TiN(001)/m-HfO2(010)/TiN(001) stack, Hf atom (bonded to 6 O at 1.98 to 2.40 Å and 1 N at 2.51 Å; 3.7 Å from the defect's centre; 2.7 Å into the monoclinic HfO2(010) from the electrode's outer plane) at Ti on Hf's site (3.3 Å into the monoclinic HfO2(010) from the electrode's outer plane) in a stack by r²SCAN ΔSCF (remark: atoms' shifts narrowly missed their lab check; one small model of the interface; the stack has a lower, rebuilt form; includes a wider rearrangement of the stack; a final state screened by an electron from the metal, up to 1 eV under the poorly screened one; the oxide's binding energies are probably too high) → Fermi-referenced Hf 4f binding energy of the solid minus the vacuum-referenced value for HfF4 gas -7.96 eV
orthorhombic Hf0.5Zr0.5O2 between W(001) electrodes with 6.0 more O per nm², Hf atom (bonded to 7 O at 2.09 to 2.27 Å; 2.3 Å from the defect's centre; 2.8 Å into the orthorhombic Hf0.5Zr0.5O2 from the electrode's outer plane that the polarization points away from) at an O vacancy (3.9 Å into the orthorhombic Hf0.5Zr0.5O2 from the electrode's outer plane that the polarization points away from) in a stack by PBEsol ΔSCF on r²SCAN geometries (remark: atoms' shifts narrowly missed their lab check; one small model of the interface; the stack has a lower, rebuilt form; includes a wider rearrangement of the stack; a final state screened by an electron from the metal, up to 1 eV under the poorly screened one; the oxide's binding energies are probably too high) → Fermi-referenced Hf 4f binding energy of the solid minus the vacuum-referenced value for HfF4 gas -8.62 eV
monoclinic HfO2(010) between Pt(111) electrodes, Hf atom (bonded to 7 O at 2.06 to 2.29 Å; 5.1 Å into the monoclinic HfO2(010) from the electrode's outer plane) in a stack by LAK ΔSCF on r²SCAN geometries (remark: atoms' shifts narrowly missed their lab check; one small model of the interface; the oxide's binding energies are probably too high) → Fermi-referenced Hf 4f binding energy of the solid minus the vacuum-referenced value for HfF4 gas -8.43 eV
o-Hf0.5Zr0.5O2 layer with TiN(111) contacts on both sides and a surplus of 5.6 O atoms per nm², Hf atom (bonded to 7 O at 2.05 to 2.82 Å; 3.0 Å into the orthorhombic Hf0.5Zr0.5O2 from the electrode's outer plane that the polarization points towards) in a stack by PBEsol ΔSCF on r²SCAN geometries (remark: atoms' shifts narrowly missed their lab check; one small model of the interface; the oxide has a head-to-head domain wall; a final state screened by an electron from the metal, up to 1 eV under the poorly screened one; the oxide's binding energies are probably too high) → Fermi-referenced Hf 4f binding energy of the solid minus the vacuum-referenced value for HfF4 gas -8.36 eV
monoclinic HfO2(010) between Mo(110) electrodes with 5.6 more O per nm², Hf atom (bonded to 7 O at 2.08 to 2.27 Å; 3.1 Å into the monoclinic HfO2(010) from the electrode's outer plane) in a stack by r²SCAN ΔSCF (remark: atoms' shifts narrowly missed their lab check; one small model of the interface; a final state screened by an electron from the metal, up to 1 eV under the poorly screened one; the oxide's binding energies are probably too high) → Fermi-referenced Hf 4f binding energy of the solid minus the vacuum-referenced value for HfF4 gas -8.32 eV